Computed values

With r2SCAN+rVV10, we obtain for As₂BiLa₆Sb₃ (C2/m) a Bader partial charge averaged over La sites of 1.62 e, a Bader partial charge averaged over Bi sites of -1.50 e, a Bader partial charge averaged over Sb sites of -1.59 e and a Bader partial charge averaged over As sites of -1.71 e.
Calculations on V₆MnGa intermetallic (Pm-3) with r²SCAN yield a Bader partial charge averaged over V sites of 0.37 e, a Bader partial charge averaged over Mn sites of -1.04 e and a Bader partial charge averaged over Ga sites of -1.19 e.
With r²SCAN, we obtain for MgCo2P (Pnma) a Bader partial charge averaged over Mg sites of 1.62 e, a Bader partial charge averaged over Co sites of -0.27 e and a Bader partial charge averaged over P sites of -1.09 e.
With r²SCAN, we obtain for hexagonal-diamond germanium (P6₃/mmc) a Bader partial charge averaged over Ge sites of 0.00 e.
Calculations on cesium dysprosium beryllium selenide (CsDyBeSe₃) (P2₁/m) with r2SCAN+rVV10 yield a Bader partial charge averaged over Cs sites of 0.81 e, a Bader partial charge averaged over Dy sites of 1.88 e, a Bader partial charge averaged over Be sites of 1.63 e and a Bader partial charge averaged over Se sites of -1.44 e.
Calculations on Ti4N3S (P63/mmc) with r²SCAN yield a Bader partial charge averaged over Ti sites of 1.72 e, a Bader partial charge averaged over N sites of -1.85 e and a Bader partial charge averaged over S sites of -1.33 e.
Calculations on W₄Fe₃ intermetallic (P6/mmm) with r²SCAN yield a Bader partial charge averaged over W sites of 0.14 e and a Bader partial charge averaged over Fe sites of -0.18 e.
With r2SCAN+rVV10, we obtain for C13H12Cl2O6Zn (P-1) a Bader partial charge averaged over Zn sites of 1.36 e, a Bader partial charge averaged over H sites of 0.10 e, a Bader partial charge averaged over C sites of 0.41 e, a Bader partial charge averaged over O sites of -1.22 e and a Bader partial charge averaged over Cl sites of -0.25 e.
Calculations on MnRuSn₄ intermetallic (I4/mcm) with r²SCAN yield a Bader partial charge averaged over Mn sites of 0.59 e, a Bader partial charge averaged over Ru sites of -0.87 e and a Bader partial charge averaged over Sn sites of 0.07 e.
With r2SCAN+rVV10, we obtain for HgP2 (R3m) a Bader partial charge averaged over Hg sites of 0.03 e and a Bader partial charge averaged over P sites of -0.01 e.
With r²SCAN, we obtain for dysprosium bismuth sulfide (Dy₄Bi₂S₉) (Pnma) a Bader partial charge averaged over Dy sites of 1.96 e, a Bader partial charge averaged over Bi sites of 1.39 e and a Bader partial charge averaged over S sites of -1.18 e.
With r²SCAN, we obtain for silver cadmium rhodium fluoride (AgCdRhF₆) (P4₂nm) a Bader partial charge averaged over Ag sites of 0.84 e, a Bader partial charge averaged over Cd sites of 1.54 e, a Bader partial charge averaged over Rh sites of 1.67 e and a Bader partial charge averaged over F sites of -0.68 e.
Calculations on Bi₂O₇Rh₂ pyrochlore with r²SCAN yield a Bader partial charge averaged over Bi sites of 2.03 e, a Bader partial charge averaged over Rh sites of 1.61 e and a Bader partial charge averaged over O sites of -1.04 e.
With r²SCAN, we obtain for lanthanum platinum aluminum germanide (La₂Pt₄Al₃Ge) (P-4m2) a Bader partial charge averaged over La sites of 1.64 e, a Bader partial charge averaged over Pt sites of -2.23 e, a Bader partial charge averaged over Al sites of 1.83 e and a Bader partial charge averaged over Ge sites of 0.13 e.
Calculations on lithium titanyl arsenate (Pnma) with r²SCAN yield a Bader partial charge averaged over Li sites of 0.91 e, a Bader partial charge averaged over Ti sites of 2.35 e, a Bader partial charge averaged over As sites of 2.90 e and a Bader partial charge averaged over O sites of -1.23 e.
Calculations on NaTlRuCl6 (C2) with r2SCAN+rVV10 yield a Bader partial charge averaged over Na sites of 0.89 e, a Bader partial charge averaged over Tl sites of 0.81 e, a Bader partial charge averaged over Ru sites of 1.43 e and a Bader partial charge averaged over Cl sites of -0.52 e.
Calculations on Zn2GaO2N (Cmc21) with r²SCAN yield a Bader partial charge averaged over Zn sites of 1.23 e, a Bader partial charge averaged over Ga sites of 1.76 e, a Bader partial charge averaged over O sites of -1.31 e and a Bader partial charge averaged over N sites of -1.60 e.
Calculations on La₆SbSe₅ (C2/m) with r2SCAN+rVV10 yield a Bader partial charge averaged over La sites of 1.55 e, a Bader partial charge averaged over Sb sites of -1.72 e and a Bader partial charge averaged over Se sites of -1.52 e.
With r²SCAN, we obtain for strontium copper oxide (Sr₃Cu₂O₆) (I4/mmm) a Bader partial charge averaged over Sr sites of 1.60 e, a Bader partial charge averaged over Cu sites of 1.27 e and a Bader partial charge averaged over O sites of -1.22 e.
With r2SCAN+rVV10, we obtain for C₂₄H₂₄FeN₆O₂Se₂ (P-1) a Bader partial charge averaged over N sites of -1.37 e, a Bader partial charge averaged over H sites of 0.11 e, a Bader partial charge averaged over Fe sites of 1.52 e, a Bader partial charge averaged over C sites of 0.27 e, a Bader partial charge averaged over O sites of -1.21 e and a Bader partial charge averaged over Se sites of 0.00 e.
With r²SCAN, we obtain for Ba₂H₆MgO₆ (P2₁/c) a Bader partial charge averaged over Ba sites of 1.62 e, a Bader partial charge averaged over Mg sites of 1.77 e, a Bader partial charge averaged over O sites of -1.38 e and a Bader partial charge averaged over H sites of 0.54 e.
Calculations on C11H12Cl4CuN2 (C2/c) with r2SCAN+rVV10 yield a Bader partial charge averaged over N sites of -1.34 e, a Bader partial charge averaged over H sites of 0.15 e, a Bader partial charge averaged over Cu sites of 0.97 e, a Bader partial charge averaged over C sites of 0.23 e and a Bader partial charge averaged over Cl sites of -0.65 e.
Calculations on BaMgVF6 (P-31c) with r2SCAN+U yield a Bader partial charge averaged over Ba sites of 1.76 e, a Bader partial charge averaged over Mg sites of 1.79 e, a Bader partial charge averaged over V sites of 1.61 e and a Bader partial charge averaged over F sites of -0.86 e.
Calculations on C10H8ClMnN3O2 (P-1) with r2SCAN+rVV10 yield a Bader partial charge averaged over Mn sites of 1.49 e, a Bader partial charge averaged over C sites of 0.40 e, a Bader partial charge averaged over O sites of -1.28 e, a Bader partial charge averaged over N sites of -1.00 e, a Bader partial charge averaged over H sites of 0.11 e and a Bader partial charge averaged over Cl sites of -0.75 e.